Calculations on an In atom (with a share of the trapped electrons; neighbours O at 2.18, 2.24 and 2.40 Å; nearest metal Ga at 2.77 Å; 2.56 Å from the defect) at an O vacancy holding one H (charge -1; as H on metal; the missing O was bonded to 1 In, 1 Ga and 1 Zn; nearest metals Ga at 1.8 Å, Zn at 2.1 Å, In at 2.6 Å, Zn at 2.7 Å and Zn at 3.3 Å) in non-crystalline InGaZnO₄ with r²SCAN (remark: a learned potential made the glass; it may ionize in a larger cell; metals trap two of the electrons, and in HSE06 such forms are almost never as stable as charge +1; includes a lasting rearrangement of the glass) yield an additional s electron count in the atom's sphere compared with its defect-free value of 0.25.